Simulation summary

compound; space group; system; theory; remark; result; experimental value
MgSiN2; P-6m2; -; LDA; -; "density of states within about 0.2 eV of the Fermi level 0.588 states/eV per atom; mean Fermi velocity 2.111 10⁵ m/s"; -
MgZnO2; P3m1; +0.5% biaxial strain in the (0001) plane; LDA+U; -; volume 11.5 Å³ per atom; -
LuGaO3; Cm; -; SevenNet-0 (machine-learned potential); -; "shear modulus (Hill average) 23.05 GPa; Young's modulus (Hill average) 59.56 GPa; Poisson's ratio (Hill average) 0.292; longitudinal speed of sound in a polycrystal 3.694 km/s; transverse speed of sound in a polycrystal 2.002 km/s; elastic Debye temperature 259.1 K"; -
ordered Ga0.75Al0.25Sb0.125As0.875; P3m1; -; MACE-MPA-0 (machine-learned potential); -; bulk modulus 66 GPa; -
AlInN2; P3m1; -; PBE; -; lowest optical phonon at the zone centre (negative if imaginary) 144.2 cm⁻¹; -
ordered Cs0.5Rb0.5CdF3; Fm-3m; uniaxially strained by +1% along [111]; RPBE; doubtful; hole mass (harmonic mean over directions) 1.014 m_e; -
tungsten disilicide; P6422; fixed CrSi2 cell; PET-OMat-S+D3(BJ) (machine-learned potential); -; lowest optical phonon at the zone centre (negative if imaginary) 165.7 cm⁻¹; -
gallia; P-3m1; -; CHGNet 0.3.0 (machine-learned potential); doubtful: it relaxed to a cell whose proportions differ from the given one's by over 8%; "shear modulus (Hill average) 11.73 GPa; Young's modulus (Hill average) 32.34 GPa; elastic constant C11 196.5 GPa; elastic constant C12 156.9 GPa; elastic constant C13 -0.79 GPa; elastic constant C33 9.92 GPa"; Ga2O3 (β, C2/m): shear modulus 88 GPa (298 K, Voigt average of measured single-crystal stiffnesses), Young's modulus 261 GPa (single crystal, nanomechanical resonators)
AlGa2P2N; P3m1; -1.5% (11-20) biaxial strain; PBE+D3(BJ); -; volume 17.0 Å³ per atom; -
8H-silicon carbide; -; +1.6% (0001) biaxial strain, out-of-plane dimension fixed; PBE+D3(BJ); -; computed smallest direct gap 2.861 eV; unstrained SiC (3C, F-43m): smallest direct gap 6.0 eV (298 K)
ordered Hf0.5Ti0.5Se2; I41/amd; -; PBE; -; volume 26.2 Å³ per atom; -
TiSSe; R3m; -; optB88-vdW; -; mean Fermi velocity 1.921 10⁵ m/s; -
LaBiO3; R3c; -; rSCAN; doubtful: it includes the strain energy of another functional's geometry; formation energy -2.53 eV per atom; -
zincblende hafnium monocarbide; -; -; GW (G0W0 from PBEsol); doubtful: the step to a band edge, which was taken from another method's bands, may not hold here; computed band gap 0.65 eV; -
PtRbCsI6; F-43m; -0.8% (111) biaxial strain; CHGNet 0.3.0 (machine-learned potential); -; volume 42.9 Å³ per atom; -
Al3NPAs; P3m1; +1% (0001) biaxial strain; PBE; -; volume 18.3 Å³ per atom; -